Benchmark for GdSBr (P21/c)

Density: calculated: r2SCAN+D3 5.68 g/cm³; r2SCAN 5.56 g/cm³; r2SCAN+rVV10 5.68 g/cm³ | lab: 5.62 g/cm³ (monoclinic, X-ray density)